Computed values

adsorbate-free Si(100) with buckled Si-Si dimers in a p(2×2) arrangement, C atom (bonded to 3 H and N; one of 2 alike) of intact adsorbed SiH3(NMe2), 0.85 nm⁻² coverage
functional: HSE06 ΔSCF on r2SCAN+rVV10 geometries
remark: not checked against measurements; at best metastable, as a reacted form is lower
core-level C 1s binding-energy shift (relative to C bonded to 3 H and N in gaseous SiH3(NMe2)): -0.56 eV

dried amorphous SiO2, with strained, exposed Si and 1.4 free OH per nm², C atom (in C9H17N2Zr; bonded to 3 H and N; one of 4 alike) of reacted ZrCp(NMe2)3 (split into C9H17N2Zr (on O) and C2H6N (on Si)), coverage 0.69 per nm²
functional: HSE06 ΔSCF on r2SCAN+rVV10 geometries
remark: not checked against measurements; one small patch, and a learned potential made the glass; the surface is metastable, as it has a lower form; other products may be lower
ΔE_B(C 1s) vs. gas-phase CpZr[N(CH3)2]3 (C bonded to 3 H and N): 0.14 eV

bare Ru(0001), C atom (bonded to H and 2 C, and to 2 Ru of the surface; one of 3 alike) of intact adsorbed Mo(C6H6)2, coverage 0.99 per nm²
functional: r2SCAN ΔSCF on r2SCAN+rVV10 geometries
remark: not checked against measurements; partly dissociated, with a bond stretched by over 18%; at best metastable, as a reacted form is lower
core-level C 1s binding-energy shift (relative to C bonded to H, 2 C and Mo in gaseous Mo(C6H6)2, after adding the adsorbate-free surface's work function): -0.09 eV
initial-state part of the C 1s shift (relative to C bonded to H, 2 C and Mo in gaseous Mo(C6H6)2, after adding the adsorbate-free surface's work function): 2.41 eV
final-state (screening) part of the C 1s shift (relative to C bonded to H, 2 C and Mo in gaseous Mo(C6H6)2, after adding the adsorbate-free surface's work function): -2.50 eV

clean Mo(110), C atom (in C8H24N4Ta; bonded to 3 H and N; one of 8 alike) of the adsorbed product of the step Ta(NMe2)5 → Ta(NMe2)4* + NMe2*, 0.89 nm⁻² coverage
functional: r2SCAN ΔSCF on r2SCAN+rVV10 geometries
remark: not checked against measurements; the product may have lower forms; the hole is probably overscreened in this small cell; a charge-transfer final state, so the main line may lie higher
C 1s binding energy shift relative to C bonded to 3 H and N in gas-phase Ta(NMe2)5, with the work function of the adsorbate-free surface added: 0.59 eV
final-state (screening) part of the C 1s shift (relative to C bonded to 3 H and N in gaseous Ta(NMe2)5, after adding the adsorbate-free surface's work function): -1.62 eV

am-Al2O3 with a surface OH concentration of 7.2 per nm², C atom (bonded to H, N and C; one of 2 alike) of intact adsorbed pyridine, 0.90 nm⁻² coverage
functional: PBEsol ΔSCF on r2SCAN+rVV10 geometries
remark: not checked against measurements; one small patch, and a learned potential made the glass; the surface is metastable, as it has a lower form; less sure, as electrons probably drifted into a level that the hole pulls down
core-level C 1s binding-energy shift (relative to C bonded to H, N and C in gaseous pyridine): 0.11 eV

am-HfO2 with a surface OH concentration of 6.7 per nm², C atom (bonded to 3 H and C) of intact adsorbed BuNH2, 0.84 nm⁻² coverage
functional: HSE06 ΔSCF on r2SCAN+rVV10 geometries
remark: not checked against measurements; one small patch, and a learned potential made the glass
core-level C 1s binding-energy shift (relative to C bonded to 3 H and C in gaseous BuNH2): -0.69 eV

am-InGaZnO4 with a surface OH concentration of 6.9 per nm², C atom (in C2H6Al; bonded to 3 H and Al; one of 2 alike) of reacted AlMe3 (split into C2H6Al (on O) and CH3 (on Ga)), 0.86 nm⁻² coverage
functional: r2SCAN ΔSCF on r2SCAN+rVV10 geometries
remark: not checked against measurements; one small patch, and a learned potential made the glass; the surface is metastable, as it has a lower form; other products may be lower
C 1s core-electron binding energy shift (ΔCEBE) relative to C attached to 3 H and Al in an isolated Al(CH3)3 molecule: -1.26 eV
initial-state contribution to the C 1s core-level shift relative to C bonded to 3 H and Al in gas-phase AlMe3: -0.26 eV
final-state (screening) part of the C 1s shift (relative to C bonded to 3 H and Al in gaseous AlMe3): -1.00 eV